1. gaseous TiHF3⁻, doublet, anion of: trifluorohydridotitanium: ωB97X-D3(BJ) maximum F-Ti-H angle 113 °